- free-standing (-111) slab of monoclinic (P21/c) ZrO<sub>2</sub> with 6 cation layers, 2×1 cell, bare, doped with 2 Al for Zr and 1 O vacancy per 89 Å² cell, dopants in the second cation layer: r2SCAN+rVV10 (remark: this method missed its lab check) E<sub>seg</sub> (referenced to the film center, negative if favorable) -0.203 eV per Al
- a free-standing (101) film of 6 cation layers cut from tetragonal (P42/nmc) HfO2, indexed on a 3.6 × 3.6 × 5.2 Å cell, with 2 H2O taken up on each face, doped with 1 Al for Hf and 1 interstitial H per 45 Å² cell, dopants in the outermost cation layer at the face with the lower vacuum level before doping: r2SCAN on r2SCAN+rVV10 geometries (remark: the same calculation in r2SCAN+rVV10 missed its lab check; the doped film is only metastable; the doped film is only metastable with the dopants in the middle) E<sub>seg</sub> (referenced to the film center, negative if favorable) -1.414 eV per Al